First-principles data

Pd₃Ge₄ in C2/m
functional: DFT-r2SCAN
mean distance from the Pd site to its first shell of neighbours: 2.700 Å